crystal; symmetry; case; functional; remark; result
L12 VPd3; -; uniaxial [001] strain of +4.5%, laterally clamped; PBEsol+DMFT; -; "largest persistent d-electron local moment in the paramagnet 1.863 Bohr magnetons; largest unscreened (instantaneous) d-shell local moment 2.513 Bohr magnetons; quasiparticle mass renormalisation 2.789"
HfGeO4 (hafnium germanate); Cm; -; LDA+U; doubtful; directional harmonic mean hole mass ⟨1/mh*⟩⁻¹ 7.513 m_0
LaTlTe2; R-3m; -; optB88-vdW; without LO-TO splitting; top zone-centre optical mode 136 cm-1
ordered Hf1.5Ti0.5N; Amm2; (001) plane strained biaxially by +1%; r²SCAN; -; cell volume per atom 14.7 Å^3/atom